Computed values

Au1 La1 Te2 (Pm) was studied in r2SCAN+rVV10, where its conduction-band density-of-states effective mass equals 1.1 mₑ, its effective conduction band density of states (300 K) equals 2.7e+19 per cm³, its energy separation to the next conduction band equals 1.00 eV, its hole mass equals 0.80 mₑ, its density of states effective mass of holes equals 1.6 mₑ and its Nv at 300 K equals 5e+19 per cm³.

Pa2ICl8 (C2/m) was studied in r2SCAN+rVV10, where its conduction-band density-of-states effective mass equals 6.5 mₑ, its effective conduction band density of states (300 K) equals 4.1e+20 per cm³, its E(next same-spin CB) − E(lowest CB) equals 0.12 eV, its opposite-spin CB edge relative to the overall CB minimum equals 0.42 eV, its hole mass equals 23 mₑ and its density of states effective mass of holes equals 11 mₑ.

Within r2SCAN, Ni1 Ru1 S4 (P2₁/c) is found to have a conduction-band density-of-states effective mass of 3.0 mₑ, an effective conduction band density of states (300 K) of 1.3e+20 per cm³, an E(next same-spin CB) − E(lowest CB) of 0.04 eV, a hole mass of 0.72 mₑ, a density of states effective mass of holes of 0.67 mₑ and a Nv at 300 K of 1.4e+19 per cm³.

Within r2SCAN, ordered Mg₀.₅Zn₀.₅S (P-4m2) is found to have a conduction-band density-of-states effective mass of 0.24 mₑ, an effective conduction band density of states (300 K) of 3e+18 per cm³, an energy separation to the next conduction band of 0.67 eV, a hole mass of 1.1 mₑ, a density of states effective mass of holes of 3.3 mₑ and a Nv at 300 K of 1.5e+20 per cm³.

HgWCl4 (P-1) was studied in r2SCAN+U+rVV10, where its conduction-band density-of-states effective mass equals 4.2 mₑ, its effective conduction band density of states (300 K) equals 2.1e+20 per cm³, its E(next same-spin CB) − E(lowest CB) equals 0.04 eV, its hole mass equals 3.6 mₑ, its density of states effective mass of holes equals 5.4 mₑ and its Nv at 300 K equals 3.1e+20 per cm³.

C₁₆H₁₆O₅S (P-1) was studied in r2SCAN+rVV10, where its conduction-band density-of-states effective mass equals 17 mₑ, its effective conduction band density of states (300 K) equals 1.8e+21 per cm³, its energy separation to the next conduction band equals 0.39 eV, its hole mass equals 13 mₑ, its density of states effective mass of holes equals 11 mₑ and its Nv at 300 K equals 9.2e+20 per cm³.

Br6 Cr1 Rb2 Tl1 (P2₁/c) was studied in r2SCAN+U+rVV10, where its conduction-band density-of-states effective mass equals 8.9 mₑ, its effective conduction band density of states (300 K) equals 6.7e+20 per cm³, its E(next same-spin CB) − E(lowest CB) equals 0.00 eV, its hole mass equals 2.5 mₑ, its density of states effective mass of holes equals 5.2 mₑ and its Nv at 300 K equals 2.9e+20 per cm³.

Within r2SCAN, Li1 O3 Pa1 (Pnma) is found to have a conduction-band density-of-states effective mass of 18 mₑ, an effective conduction band density of states (300 K) of 2e+21 per cm³, an energy separation to the next conduction band of 0.00 eV, a hole mass of 1.0 mₑ, a density of states effective mass of holes of 1.3 mₑ and a Nv at 300 K of 3.7e+19 per cm³.

Al1 Ca1 F5 (P2₁/c) was studied in r2SCAN, where its conduction-band density-of-states effective mass equals 0.58 mₑ, its effective conduction band density of states (300 K) equals 1.1e+19 per cm³, its energy separation to the next conduction band equals 1.28 eV, its hole mass equals 14 mₑ, its density of states effective mass of holes equals 14 mₑ and its Nv at 300 K equals 1.3e+21 per cm³.

C₁₄H₁₇N₃O₂ (P-1) was studied in r2SCAN+rVV10, where its conduction-band density-of-states effective mass equals 12 mₑ, its effective conduction band density of states (300 K) equals 1e+21 per cm³, its energy separation to the next conduction band equals 0.01 eV, its hole mass equals 8.4 mₑ, its density of states effective mass of holes equals 8.0 mₑ and its Nv at 300 K equals 5.7e+20 per cm³.

Within r2SCAN, O21 Tl2 V8 (C2/m) is found to have a conduction-band density-of-states effective mass of 3.0 mₑ, an effective conduction band density of states (300 K) of 1.3e+20 per cm³, an energy separation to the next conduction band of 0.32 eV, a hole mass of 4.3 mₑ, a density of states effective mass of holes of 6.7 mₑ and a Nv at 300 K of 4.4e+20 per cm³.

Within r2SCAN, Fe1 Li4 O12 Po3 (P2) is found to have a conduction-band density-of-states effective mass of 9.6 mₑ, an effective conduction band density of states (300 K) of 7.4e+20 per cm³, an E(next same-spin CB) − E(lowest CB) of 0.71 eV, a hole mass of 7.2 mₑ, a density of states effective mass of holes of 9.0 mₑ and a Nv at 300 K of 6.8e+20 per cm³.